Computed values

With MACE-MPA-0 (machine-learned potential), we obtain for GeSiO4 (space group P321) (P321 order with 25% unlike pairs) an energy relative to the ordered P63 structure of -7.514 meV per atom.